Task: estimate the r²SCAN+D4 result for laitakarite (Bi4Se3) in R-3m.
Answer: absolute reflectance anisotropy between polarizations at 1064 nm 4 points

Task: estimate the r²SCAN+rVV10 result for the lithium tin telluride LiSn₂Te₃ in No. 164.
Answer: absolute reflectance anisotropy between polarizations at 1064 nm 5 points